- W3MoS4O4 in Pm: HISS theoretical bandgap energy 1.4 eV
- rhombohedral AgTlSe₂ in No. 166: r²SCAN theoretical bandgap energy 0.0 eV [experiment: AgTlSe2 (phase not stated): band gap = 0.7 eV]